DFT-HSE06 predicts that a (101) surface slab of intermetallic Pt₄Ag (t_film ≈ 10 Å, surface ∥ parent {531}_cubic, outermost Pt → Rh) has a computed band gap of 0.0 eV.

DFT-PBEsol predicts that Mo_V in quadruple perovskite CaPd₃V₄O₁₂ (1 out of 8) has a density of states within about 0.4 eV of the Fermi energy of 0.493 states/eV per atom, a spin polarisation of the electronic states near the Fermi level of 30.27 %, a net magnetic moment of the simulation cell (spin only) of 6.071 μ_B and a largest on-site spin moment of 0.811 μ_B.

HSEsol+SOC predicts that Pb₂Cd₂S₃Te in Cm, No. 8 has a computed band gap of 0.9 eV.

DFT-HSE06 gives the (110) surface of CuGaGe in F-43m (6.1 Å film) a computed band gap of 0.0 eV.

DFT-r2SCAN gives Cl_Se in Li₃TaSSe₃ in R3m, No. 160 (1 out of 12) a substitution energy of 0.5 eV.

rVV10 predicts that a 2D sheet of W₂SeTe₃ in Pmc2₁, No. 26 (3-layer slab) has an energy of cleavage of 0.5 J/m².

DFT-PBEsol gives Cuᵢ[0] in ScCu₆O₈ (scandium copper oxide) in Fm3̄m, No. 225 (60-atom cell, chemical potentials of the pure elements) an E_f of 1.9 eV.

DFT-PBEsol predicts that v_Ta[0] in intermetallic TiTa₂Mo₃ in P4/mmm, No. 123 (24-atom supercell) has a density of states within about 0.4 eV of the Fermi energy of 1.115 states/eV per atom.

WC predicts that intermetallic MgSc₂Co in P4/mmm, No. 123 has a density of states within about 0.2 eV of the Fermi energy of 0.720 states/eV per atom, a spin polarisation of the electronic states near the Fermi level of 1.29 % and a largest on-site spin moment of 0.586 μ_B.

DFT (LDA) predicts that Sc₂Sb₂Se₃S₃ in Pm, No. 6 has a CBM effective mass of 0.90 m0.

HSE06+D3(BJ) predicts that Sb_S in gallium monosulfide in R3̄m, No. 166 (1 out of 26) (remark: doubtful: it includes the strain energy of another functional's geometry) has a substitution energy of 3.1 eV.

DFT-PBEsol gives a (101̄0)-oriented surface of TiRhAs (titanium rhodium arsenide) in P6̄2m, No. 189 (film thickness 5.6 Å) an E_vac − EF of 4.1 eV.

DFT-PBEsol gives intermetallic Ti₂CoAl (112̄0) in R3m, No. 160 (film thickness 7.1 Å) a density of states within about 0.2 eV of the Fermi energy of 1.085 states/eV per atom, a spin polarisation of the electronic states near the Fermi level of 0.72 % and a largest on-site spin moment of 0.613 μ_B.

DFT-HSE06 gives Hf₂ZrCoCu₂Al₃ (110) in Amm2, No. 38 (film thickness 5.6 Å) a computed band gap of 0.0 eV.

vdW-DF-C09 gives intermetallic PtNi₂Cu₃ (010) in Cm, No. 8 (film thickness 5.2 Å) a net spin moment of 0.2 μB/atom.

DFT-r2SCAN gives Au substituting for Rh in C15 LaRh2 in Fd-3m (1 in 16) an a-axis length of 7.678 Å, an average nearest-neighbor distance at the 6-coordinate dopant site of 2.738 Å and a relative variation of the volume per atom of 1.042 %.